compound  symmetry  case  theory  result
PdCd2  I4/mcm  -  DFT (PBEsol)  average volume per atom 19.1 Å³/atom
KRbPdO2  C2/m  -  HSE06 hybrid DFT  calculated band gap Eg 3.24 eV
LaCoH6  R-3m  -1.5% biaxial strain in the (0001) plane  DFT-LDA  frequency of the lowest Γ-point optical mode (negative values denote imaginary frequencies) 114.4 cm⁻¹; average ε∞ 8.812; mean long-wavelength refractive index 2.968; signed birefringence (nε − nω) 0.034
V4Ni  C2/m  -3% biaxial strain in the (001) plane  DFT-LDA  D(E) averaged from about 0.2 eV below to about 0.2 eV above EF 1.301 states/eV per atom